(101) surface of α-cristobalite SiO₂ with a single-silanol density of 4.9 nm⁻², N atom (in C4H11NSi; bonded to 2 C and Si; accepting an H bond from O) of the adsorbed product of the step O-SiMe2(NMe2)* + H → O-SiMe2(NMeCH2)* + H2 (earlier: SiMe2(NMe2)2 binds at O-H and loses NMe2 as HNMe2), coverage 0.61 per nm² by r2SCAN+rVV10 (remark: the product may have lower forms) -> shortest bond length N-C 1.40 Å, longest bond length N-C 1.47 Å, bond length N-Si 1.77 Å, hydrogen-bond length from H to its acceptor (accepted from O) 1.78 Å, height above the adsorbate-free surface's top heavy atom 1.8 Å
Ru(0001) surface with a 1/4 ML p(2×2) oxygen adlayer in hcp hollow sites, N atom (bonded to 2 C and Ti, and to Ru of the surface; one of 2 alike) of intact adsorbed Ti(NMe2)4, coverage 0.99 per nm² by r2SCAN+rVV10 -> shortest bond length N-C 1.46 Å, longest bond length N-C 1.47 Å, bond length N-Ti 2.15 Å, bond length N-Ru (to the surface) 2.22 Å, height above the adsorbate-free surface's top heavy atom 1.2 Å